Simulation summary

the gas-phase reaction IrCl(PF3)2 + H2 → IrH(PF3)2 + HCl
functional: r2SCAN-D4//PBE0-D3(BJ)
remark: not checked against measurements
ΔH_298K for the reaction: 130.9 kJ mol⁻¹

the gas-phase insertion Ta(CH3)3Cl2 + SiH2 → Ta(SiH2Cl)(CH3)3Cl
functional: ωB97M-V//ωB97X-D3(BJ)
remark: this method missed its lab check on transition metals' reaction enthalpies; the bond is only partly broken in the product
298 K reaction enthalpy: -147.9 kJ mol⁻¹
Δ$_{r}$G(100 °C, 1 bar): -85.8 kJ mol⁻¹
Δ$_{r}$G(200 °C, 1 bar): -69.9 kJ mol⁻¹
Δ$_{r}$G(300 °C, 1 bar): -54.3 kJ mol⁻¹
Δ$_{r}$G(400 °C, 1 bar): -39.0 kJ mol⁻¹

gas-phase reaction Rh(CH2CHCHCH2)Cp → Rh(CH2CHCHCH2) + Cp
functional: CCSD(T)//PBE0-D3(BJ)
remark: not checked against measurements
ΔH_298K of reaction: 461.6 kJ mol⁻¹

the gas-phase reaction ZrCp(NMe2)3 + HF → ZrCpF(NMe2)2 + HNMe2
functional: CCSD(T)//PBE0-D3(BJ)
remark: not checked against measurements
ΔH_298K for the reaction: -109.2 kJ mol⁻¹